Calculated properties

* 4H-SiC(0001) surface with each topmost Si atom terminated by one H atom, etch step (*C)3Si• + NF3(g) → (*C)3SiF + NF2(g) (the dangling bond taking F from NF3), 0.98 nm² supercell: transition-state theory on HSE06-D3(BJ)//r2SCAN+rVV10 with a ωB97M-V cluster correction (remark: r2SCAN+rVV10 missed its lab check on barriers; on the hexagonally stacked one of this polytype's two terraces; semilocal DFT tends to lower or remove radicals' barriers) log base 10 of the number of barrier crossings per second per open site from the gas at 25 °C and 1 Torr -0.6, log base 10 of the number of barrier crossings per second per open site from the gas at 250 °C and 1 Torr 0.9, log base 10 of the number of barrier crossings per second per open site from the gas at 600 °C and 1 Torr 1.9, log10 of the rate constant in s⁻¹ for passage from the adsorbed state through the TS at 25 °C 8.1
* Al-terminated NiAl(100) slab with one As atom substituted for Al in its uppermost atomic plane: rev-vdW-DF2 (remark: metastable, as the impurity lies lower away from the site) As height above the topmost atoms of the clean surface 0.16 Å, As displacement from the ideal lattice site 0.16 Å, closest arsenic–nickel contact distance 2.52 Å, closest arsenic–aluminum contact distance 2.91 Å, atoms-in-molecules (AIM) charge of arsenic -0.45 e, maximum displacement of the host atoms 0.04 Å
* CH2CHCHC* → CHCHCHC* + H* step on a η2-CuAl(001) slab with Al/Cu termination, Miller indices referred to axes b < c < a: harmonic transition-state theory on rev-vdW-DF2 (remark: this method missed its lab check on barriers) log10 of the rate constant of the forward reaction in s⁻¹ at 200 °C 3.7, log10 of the rate constant of the forward reaction in s⁻¹ at 300 °C 5.3, log10 of the rate constant of the forward reaction in s⁻¹ at 400 °C 6.4, log10 of the reverse rate constant in s⁻¹ at 300 °C, per site at unit coverages 7.8
* Si2N2O, recoiling N atom, sinoite structure, axes c < b < a, bonded to 3 Si, 200-atom cell at 0 K, kicked about 3° off the line of one of its bonds, away from that neighbour, 60° from pointing at a bonded neighbour, 14° from the c axis, on a line that passes 1.1 Å from the N atom 2.5 Å ahead, one trajectory after a recoil of 15.7 eV: RPBE on r2SCAN geometries (remark: not checked against measurements) highest potential energy of any trajectory frame, referenced to the ideal crystal 11.57 eV